BaTaVO6 (P21, no. 4) by r2SCAN+rVV10 -> magnetic moment 0.00 μB per atom
Ag4Zn (P213, no. 198) by r2SCAN meta-GGA -> magnetic moment 0.00 μB per atom
MnMoO4 (Cm, no. 8) by HSE06 hybrid DFT -> magnetic moment 0.00 μB per atom
ScAl4C4 (P-3m1, no. 164) by r2SCAN meta-GGA -> magnetic moment 0.00 μB per atom